First-principles data

1. CoPt4Ni2Cu (P4mm): r²SCAN (remark: without LO-TO splitting) ω_max(Γ) 249 1/cm
2. TiRhP (Pnma): PET-OMat-S (machine-learned potential) (remark: without LO-TO splitting) ω_max(Γ) 407 1/cm
3. HfAgSi2 (P4/nmm): GGA-PBEsol (remark: without LO-TO splitting) ω_max(Γ) 312 1/cm
4. Ag8Sn (I4/mmm): GGA-PBEsol (remark: without LO-TO splitting) ω_max(Γ) 150 1/cm
5. ordered In2CS0.5Se0.5 (I-4): GGA-PBEsol (remark: without LO-TO splitting) ω_max(Γ) 620 1/cm
6. RuCo2IrRh2Al6 (Pmm2): PET-OMat-S (machine-learned potential) (remark: without LO-TO splitting) ω_max(Γ) 410 1/cm
7. YGa12 (Fm-3m): GGA-PBEsol (remark: without LO-TO splitting) ω_max(Γ) 313 1/cm
8. CaIn2I4 (C2/m): GGA-PBEsol (remark: without LO-TO splitting) ω_max(Γ) 183 1/cm
9. ordered NiSn0.25Si0.75 (Cmm2): GGA-PBEsol (remark: without LO-TO splitting) ω_max(Γ) 348 1/cm
10. Au2CuSb (P4/mmm): PET-MAD-S 1.6 (machine-learned potential) (remark: without LO-TO splitting) ω_max(Γ) 163 1/cm
11. KNaTa2O6 (Amm2), +1.5% biaxial strain in the (100) plane: GGA-PBEsol (remark: without LO-TO splitting) ω_max(Γ) 882 1/cm
12. VRhCoIr (Pmmm): MACE-MPA-0 (machine-learned potential) (remark: without LO-TO splitting) ω_max(Γ) 224 1/cm
13. Co5CuAl6 (Cmmm): SevenNet-0 (machine-learned potential) (remark: without LO-TO splitting) ω_max(Γ) 344 1/cm
14. Ta5W4Ni (P4/mmm): PET-OMat-S (machine-learned potential) (remark: without LO-TO splitting) ω_max(Γ) 196 1/cm
15. B2 USb: rVV10 (remark: without LO-TO splitting) ω_max(Γ) 114 1/cm
16. In4BPAs4 (Imm2): GFN1-xTB (tight binding) (remark: without LO-TO splitting) ω_max(Γ) 502 1/cm